Simulation summary

transition state in the aqueous oxidation of the Ge-H bond of GeH2(GeH3)-H (a cluster model of germanium) by H2O2 with F⁻, 3 further explicit waters, etchant at 1 mol/L, its parts already together, one-step oxidation; at this point: Ge-O forms, H-O forms, Ge-H breaks, O-O breaks and H transfer
functional: B3LYP-D4/C-PCM
Ge-H bond distance (bond to the leaving group): 1.670 Å
magnitude of the imaginary vibrational frequency: 850 cm-1
internuclear distance of the nascent Ge–O bond: 2.935 Å
∠(forming bond, bond to LG): 8 °

RhCl3 + GeH4 → RhHCl2 + GeH3Cl (gas-phase ligand exchange)
functional: ωB97X-D3(BJ)
length of the reacting Ge–H bond in the second reactant: 1.53 Å
Mayer bond order of the second reactant's reacting germanium–hydrogen bond: 0.96
Hirshfeld charge of the germanium atom in the second reactant: 0.24 e

gas-phase oxidative addition MoCp2 + GeH4 → MoH(GeH3)Cp2
functional: ωB97X-D3(BJ)
interatomic distance of the former Ge–H bond in the product: 2.49 Å
Ge–H Mayer bond order in the product (broken bond): 0.03
length of the newly formed Mo–Ge bond in the product: 2.56 Å
Mayer bond order between the newly bonded Mo and Ge atoms in the product: 0.89
length of the newly formed Mo–H bond in the product: 1.68 Å
Mayer bond order between the newly bonded Mo and H atoms in the product: 0.81